According to r2SCAN, YPdPt2Ge2 (P-3m1) has a worst-axis resistivity scaling figure of merit ρ$_0$ × λ of 73.9 ×10⁻¹⁶ Ω m².
At the r2SCAN level, Ni$_2$AuSi$_4$ (R-3m) shows a worst-axis resistivity scaling figure of merit ρ$_0$ × λ of 43.2 ×10⁻¹⁶ Ω m².
At the r2SCAN level, CoRu$_3$Al$_4$ (I4/mmm) shows a worst-axis resistivity scaling figure of merit ρ$_0$ × λ of 10.3 ×10⁻¹⁶ Ω m².
According to r2SCAN, CoIr (Pmma) has a worst-axis resistivity scaling figure of merit ρ$_0$ × λ of 18.4 ×10⁻¹⁶ Ω m².